First-principles data

With PBE0-D3(BJ)//ωB97X-D3(BJ), we obtain for the gas-phase DEA reaction SeF6 + e⁻ → SeF5⁻ + F (remark: not checked against measurements) a thermochemical onset at 0 K of -1.57 eV.
With r²SCAN, we obtain for SiO2 (silica) (P3_121, No. 152) (alpha-quartz form, pure shear stress on (01-11) along [2-1-10], cell otherwise relaxed) (remark: the indices depend on the axes' setting, which may be turned 180° about c from the usual one) a separation of the silicon–oxygen neighbours most extended by the load when sheared to 0% strain of 1.613 Å, a separation of the silicon–oxygen neighbours most extended by the load when sheared to 1.4% strain of 1.613 Å, a separation of the silicon–oxygen neighbours most extended by the load when sheared to 3.5% strain of 1.613 Å, a separation of the silicon–oxygen neighbours most extended by the load when sheared to 7% strain of 1.615 Å, a separation of the silicon–oxygen neighbours most extended by the load when sheared to 10.5% strain of 1.618 Å and a separation of the silicon–oxygen neighbours most extended by the load when sheared to 14% strain of 1.624 Å.
Calculations on the etch step (*Si)3SiCl + MeOH(g) → (*Si)3Si(OCH3) + HCl(g) (MeOH replacing Cl) on chlorine-terminated silicon (111) with one Si-Cl bond per top-layer atom (in-plane cell area of 1.15 nm²) with rev-vdW-DF2//r²SCAN+rVV10 (remark: not checked against measurements) yield a pre-reaction adsorption energy (negative = favorable) of -0.19 eV, a reaction energy from separated reactants to separated products of 0.04 eV, an E(adsorbed products) − E(separated reactants) of -0.12 eV and a desorption energy E_des of the volatile product of 0.16 eV.
With LAK on r²SCAN geometries, we obtain for an In atom (neighbours O at 2.07, 2.10, 2.15 and 2.25 Å; nearest metal Zn at 2.95 Å; 1.9 Å from the defect) with the most spin in its sphere at an O vacancy (charge +1; the missing O was bonded to 2 In, 1 Ga and 1 Zn; nearest metals In at 1.9 Å, Zn at 2.2 Å, Ga at 2.3 Å, In at 2.8 Å and Zn at 3.7 Å) in amorphous multicomponent oxide with In, Ga and Zn cations in a mole ratio of 2:1:3 (remark: not checked against measurements; a learned potential made the glass; the isotropic part lacks core polarization; this form is never the stable one in HSE06) an isotropic ¹¹⁵In HFCC of 2636 MHz, a smallest-magnitude eigenvalue of the In-115 hyperfine matrix of 2545 MHz, a ¹¹⁵In HFCC (intermediate-magnitude principal component) of 2550 MHz and a principal value of A(¹¹⁵In) with the largest magnitude of 2813 MHz.
Calculations on the reaction NH3* + O* → NH2* + OH* on Rh(111) precovered with 9.9 O per nm² (1.01 nm² cell) with harmonic transition-state theory on optB88-vdW//rev-vdW-DF2 (remark: the same calculation in rev-vdW-DF2 missed its lab check on clean surfaces' barriers; the layer rearranges into a higher form than its reference, and a lower one may exist; the search may have missed a lower arrangement of the layer) yield a log10(kf/s⁻¹) at 200 °C, per site at unit coverages of -0.1, a log10(kf/s⁻¹) at 300 °C, per site at unit coverages of 2.2, a log10(kf/s⁻¹) at 400 °C, per site at unit coverages of 3.9 and a log10 kb (s⁻¹ per site, unit coverages) at 300 °C of 7.9.
Calculations on an Ir(i) center in zinc-blende gallium arsenide (F-43m, No. 216) (spin-polarized, total moment 2 μB at charge state +1 and 1 μB at charge state 0, not the lowest-energy structure but a metastable one at charge state +1) with HSE (remark: the spin is unsure; from an extrapolated curve; such barriers missed their lab check, and real ones can be far lower) yield a classical hole capture barrier at charge 0 from the configuration coordinate diagram of 0.01 eV.
Calculations on the gas-phase dissociative ionization e⁻ + EtPO3H2 → CH3CHP(O)(OH)2 + H⁺ + 2 e⁻ (parent molecule: ethylphosphonic acid) with CCSD(T)//ωB97X-D3(BJ) (remark: not checked against measurements) yield a thermochemical onset at 0 K of 17.83 eV.
With HSE, we obtain for an O(Si) center in FeSi-type ruthenium monosilicide (P2_13, No. 198) (chemical potentials referenced to the elemental phases) (remark: an unsure finite-size correction; not checked against measurements) a formation energy for EF in the middle of the band gap of 2.40 eV, a most stable charge state with the Fermi level at midgap of 0.00 e and a charge-state 0 formation energy (EF at the VB maximum) of 2.40 eV.
Calculations on one CO molecule in amorphous Si4O5N2 (at one cell's lowest site, centred 3.12 Å from the nearest atom of the undisturbed glass, closest contact O to O 2.99 Å, at rest) with r²SCAN+rVV10 (remark: a learned potential made the glass; for the intact gas, which may also react with the glass) yield a guest harm. vib. freq. (highest, glass fixed) of 2180 cm⁻¹, a 2nd highest harmonic frequency of the guest (host atoms fixed) of 150 cm⁻¹, a 3rd highest harmonic frequency of the guest (host atoms fixed) of 100 cm⁻¹, a rigid-host harmonic frequency ω of guest mode 4 (in descending order of frequency) of 100 cm⁻¹, a rigid-host harmonic frequency ω of guest mode 5 (in descending order of frequency) of 70 cm⁻¹ and a rigid-host harmonic frequency ω of guest mode 6 (in descending order of frequency) of 50 cm⁻¹.
With RPA@PBEsol//r²SCAN+rVV10, we obtain for Mo(CO)6(ads) on surface-fluorinated monoclinic-phase HfO2(-111) with 18.3 F per 100 Å² (coverage 0.76 × 10¹⁴ cm⁻², molecular state) (remark: not checked against measurements; the surface is metastable, as it has a lower form; a bond of the surface opens) an adsorption energy, defined as E(adsorbate/surface) − E(surface) − E(free adsorbate) of -0.63 eV.
Calculations on vacancy-mediated migration of Mn in TiAlN2 (I4_1/amd, No. 141) (atomically ordered alloy, impurity substituting for nitrogen and paired with a vacant nitrogen site) with r²SCAN yield a Bader charge on Mn at the saddle point of -1.54 e, a m_Mn at the TS of 0.0 μ_B, a saddle-point relaxation volume of 16.1 Å^3, a minimum Mn-N distance at the transition state of 1.87 Å, a minimum Mn-Ti distance at the transition state of 1.99 Å and a minimum Mn-Al distance at the transition state of 2.22 Å.
Calculations on a F(O) center in WO3 (tungsten trioxide) (P2_1/c, No. 14) (at the 4e position coordinated by 2 W atoms, mean bond length 1.91 Å, optimal growth conditions for incorporation, with F and O chemical potentials of -3.08 and -2.3 eV referenced to the pure elements) with r²SCAN with HSE06 band edges (remark: not checked against measurements) yield a charge-state +1 formation energy (EF at the VB maximum) of -3.03 eV and a formation energy for EF in the middle of the band gap of -1.47 eV.
With r²SCAN+rVV10, we obtain for the ligand transfer F* + SiCl4 → Cl* + SiFCl3, which hands Cl to a top Sn atom (originally bonded to 5 O and 1 F) on fluorinated rutile SnO2(110) (9.3 F/nm²) (cell area 1.29 nm²) (remark: sensitive to the slab's thickness) a bond distance of the new Cl–Sn bond in the final state of 2.31 Å.
Calculations on the reaction N-H* + HfCp(NMe2)3 → N-Hf(C5H5)(NMe2)2* + HNMe2 (HfCp(NMe2)3 = (cyclopentadienyl)tris(dimethylamido)hafnium) on amorphous Si3N4 with 4.3 F and 4.3 NH per nm² (1.16 nm² cell) with r²SCAN+rVV10 (remark: its edge-sharing tetrahedra may be unusually reactive; one patch of a glass that a learned potential made; other bonds change too; the slab has a lower form) yield a r(Hf–N) for the bond formed, product structure of 1.97 Å.
Calculations on the gas-phase dissociative ionization e⁻ + RuFCl2 → RuCl2 + F⁺ + 2 e⁻ with CCSD(T)//ωB97X-D3(BJ) (remark: not checked against measurements) yield a thermochemical onset at 0 K of 20.59 eV.
With r²SCAN, we obtain for Si on Ga's site next to interstitial N in wurtzite GaN (P63mc) (charge 0, Cs symmetry, local vibrational mode: the highest of 11) a Δω_harm (¹⁴N → ¹⁵N at the defect N) of -25.3 cm⁻¹, an isotopic shift Δν in the harmonic approximation (³⁰Si relative to ²⁸Si at the Si atom of the defect) of -3.4 cm⁻¹ and a ¹⁴N → ¹⁵N isotope shift of the harmonic frequency for an N atom 1.45 Å from the defect N atom of -9.2 cm⁻¹.
With PBE0-D3(BJ) on r²SCAN+rVV10 geometries, we obtain for the reaction Mg-O + H2O → Mg-OH + H-O of one molecule with one Mg-O bond in CaMgSi2O6 in non-crystalline form (at one 2.1 Å bond picked for a low transition state, with the attacked Mg bonded to 4 O, and the leaving O to 1 Si, 1 Mg and 2 Ca at angles of 92°, 97° and 110° to the bond) (remark: a learned potential made the glass) a calculated band gap Eg at Γ of the pristine host (no molecule present) of 6.69 eV and a calculated Γ–Γ gap of the periodic cell at the reactant-complex geometry of 6.71 eV.
With rev-vdW-DF2 on r²SCAN+rVV10 geometries, we obtain for the reaction Ta-O + NH3 → Ta-NH2 + H-O of one molecule with one Ta-O bond in Ta2O5 in non-crystalline form (attack on Ta bonded to 6 O, cleaving one typical 2.13 Å bond to O that links 3 Ta, at 98° and 147° to that bond) (remark: not checked against measurements; a learned potential made the glass; the search is unsure in glasses with a metal) an E(pre-reaction complex) − E(empty glass) − E(free molecule) of 0.36 eV.
Calculations on the gas-phase electron-impact ion-pair formation SnH2Br + e⁻ → SnH2⁺ (weakly bound complex) + Br⁻ + e⁻ with r²SCAN-D4//ωB97X-D3(BJ) (remark: not checked against measurements) yield a thermochemical onset at 0 K of 7.04 eV.
Calculations on an ordered monolayer of the sulfonic acid C8H18O3S (R-SO3H → RSO3* + ½ H2, R = octyl) on bare Ru(0001) surface (4.54 molecules/nm², 2 per cell) with rev-vdW-DF2 (remark: this kind of calculation missed its lab check; such changes were mostly too negative) yield a WF shift vs. uncoated substrate of -3.04 eV.
With HSE06 + transition-state theory with r²SCAN prefactors, we obtain for H interstitial in 1:4:1 (In:Ga:Zn) amorphous In-Ga-Zn oxide (174-atom model no. 1) (remark: a learned potential made the glass; the activation energy is too high, to judge by measurements) a log10 of the defect diffusivity in cm²/s, charge +1, 100 °C of -17.5, a log10 of the defect diffusivity in cm²/s, charge +1, 200 °C of -14.1, a log10 of the defect diffusivity in cm²/s, charge +1, 300 °C of -11.9 and a log10 of the defect diffusivity in cm²/s, charge +1, 400 °C of -10.5.
Calculations on a Ru(Si) center in 4H-silicon carbide (substitutional 2b site bonded to 4 C, mean bond length at the site 1.89 Å, chemical-potential limit that minimises the formation energy, μ_Ru − μ_Ru(elemental) = -0.73 eV, μ_Si − μ_Si(elemental) = -0.59 eV) with r²SCAN with HSE06 band edges (remark: an unsure finite-size correction; not checked against measurements) yield a charge-state -3 formation energy (EF at the VB maximum) of 14.13 eV.
Calculations on the ReH3 + H⁺ + 2e⁻ channel in the electron ionization of gas-phase ReH4 with ωB97M-V//ωB97X-D3(BJ) (remark: not checked against measurements; a ground state's spin is unsure) yield a thermochemical onset at 0 K of 16.29 eV.
With a collision-limit estimate on ωB97M-V//PBE0-D3(BJ), we obtain for the gas-phase reaction SiHMe(OEt)2 → SiH(OEt)2 + Me (remark: not checked against measurements) a log10 of an upper bound on the high-pressure rate constant in s⁻¹ at 200 °C of -25.9, a log10 of an upper bound on the high-pressure rate constant in s⁻¹ at 300 °C of -18.1 and a log10 of an upper bound on the high-pressure rate constant in s⁻¹ at 400 °C of -12.6.
With r²SCAN, we obtain for an H atom (neighbours Zn at 1.65 Å (which has 3 O), Zn at 1.72 Å (4 O); nearest O at 2.67 and 2.70 Å) at interstitial H (charge -1; as H on metal; nearest metals Zn at 1.7 Å, Zn at 1.7 Å, In at 3.0 Å, In at 3.2 Å and Ga at 3.3 Å) in amorphous multicomponent oxide with In, Ga and Zn cations in a mole ratio of 3:1:2 (remark: such values missed their lab check, which had only other elements; a learned potential made the glass; the structure isn't a minimum in HSE06; usually not the lowest form at this charge; includes a lasting rearrangement of the glass) a ²H C_Q of 0.069 MHz and a quadrupolar asymmetry parameter ηQ of 0.27.
Calculations on wurtzite ZnO with Na on 4.17% of the cation sites and Sc on 4.17% of the cation sites (stress-free, one quasi-random Zn44Na2Sc2O48 cell, single domain) with r²SCAN+rVV10 (remark: not checked against measurements) yield a stiffness matrix element C11 of 200 GPa, a stiffness matrix element C12 of 128 GPa, a stiffness matrix element C13 of 114 GPa, a stiffness matrix element C33 of 194 GPa and a stiffness matrix element C44 of 36 GPa.
Calculations on N/Mo(110) (adsorbate density 5.3 N nm⁻² (3/cell), lowest-energy position of the weakest-bound atom, remaining adsorbates on the surface) with rev-vdW-DF2 yield a largest N-induced displacement of a host atom (all N atoms in the cell combined) of 0.36 Å and a host deformation energy E_def (per cell, all N atoms combined) of 1.17 eV.
Calculations on Ca-Ti co-doped wurtzite AlN with 16.7% Ca and 16.7% Ti on the cation sites ((0001) film, equibiaxial strain -3%, one SQS realization, cell contents Al32Ca8Ti8N48) with GGA-PBEsol (remark: the same calculation in HSE06 missed its lab check) yield a calculated energy gap (counting any defect levels) of 1.34 eV.
With scalar-relativistic ωB97M-V, we obtain for a pair of neutral Cl and Nb atoms in vacuum (lowest-energy state found, with respect to the isolated atoms) (remark: not checked against measurements) a two-body interaction energy at 0.6 Å separation of 742.9 eV, a two-body interaction energy at 0.7 Å separation of 460.4 eV, a two-body interaction energy at 0.8 Å separation of 293.1 eV, a two-body interaction energy at 0.9 Å separation of 186.7 eV, a two-body interaction energy at 1 Å separation of 118.5 eV and a two-body interaction energy at 1.1 Å separation of 76.59 eV.
With PBEsol on rescaled r²SCAN geometries, we obtain for the C-C pair (interstitial C) in Cu (Fm-3m) (108-site supercell, 4.38 Å apart, sharing no host neighbours, each C beside 6 Cu) (remark: not checked against measurements; may not be converged with the k-mesh) a binding energy (positive for attraction) of 0.027 eV.
With optB88-vdW on rev-vdW-DF2 geometries, we obtain for an ordered monolayer of the sulfonic acid C12H26O3S (R-SO3H → RSO3* + H*, R = dodecyl, H* on a surface anion) on adsorbate-free Cu2O(111) (4.84 molecules/nm², 3 per cell) (remark: not checked against measurements; a non-stoichiometric surface may be more stable; not every molecule is bonded to the surface; protons moved, so the layer isn't quite the equation's product; includes a rearrangement of the surface) a reaction energy per molecule relative to the uncoated surface and gas-phase molecules (negative = favorable) of -3.05 eV.
Calculations on a self-supporting (100)-cut sheet of tetragonal anatase (I41/amd) TiO2 made up of 8 layers of cations ((2×1) surface cell, 4 × (O → NH) substitution per face per 72 Å²) with r²SCAN+rVV10 (remark: not checked against measurements) yield a longitudinal surface stress along the 7.55 Å edge of the surface cell (negative if compressive) of 1.85 N/m, an in-plane surface stress normal to the 7.55 Å lattice vector (positive = tensile) of 1.25 N/m and a magnitude of the shear component of the surface stress along the 7.55 Å axis of 0.00 N/m.